Task: estimate the r2SCAN+D3(BJ)-ATM+SOC result for a neutral N vacancy defect (site 4 of 4) in VZr₄CN₄ [#1] (30-atom cell).
Answer: mean density of states in a window of roughly ±0.4 eV centred on EF 0.408 states/eV per atom